Calculations on gaseous WF5(SH) (name: pentafluoro(sulfanyl)tungsten) with ωB97X-D3(BJ) yield a maximum F–W–S valence angle of 177 °.